First-principles data

With r2SCAN, we obtain for CaPdGa2 (Cmcm) a width of the photon-energy range with hyperbolic dispersion of 0.00 eV and an average interband ε₂ between 800 and 2500 nm of 29.